wurtzite GaN in P63mc, Cd on Ga's site, charge 0, spin 1/2, about Cs symmetry, nucleus: Ga with 4 N at 1.91 to 1.95 Å, 4.77 Å from the atom with the most spin, mean of 2 alike; r2SCAN on HSE06 geometries; ⁶⁹Ga quadrupolar coupling constant C_Q -8.61 MHz; atomic spin population (Voronoi partitioning) 0.000 electrons